a learned potential (on structures that it relaxed and DFT didn't) gives GdAl3 (space group P63/mmc) (ion: Al, by: vacancy, directions: 1) an Al vacancy migration barrier along the lowest-energy path (machine-learning potential) of 0.78 eV.